Calculated properties

compound	space group	system	theory	result
ordered In₀.₁Al₀.₉Sb	P1	Mg_Al (site 9 of 9), 1 in 18	DFT (r2SCAN)	lattice parameter a 4.388 angstrom; lattice parameter b 7.653 angstrom; lattice constant c 18.16 angstrom; average distance from the dopant site to its 4 nearest neighbors 2.754 angstrom; relative change in volume per atom 0.685 %
Hf₂CoNiSi₂	R3m	-	DFT (r2SCAN)	lattice parameter a 4.077 angstrom; lattice constant c 19.91 angstrom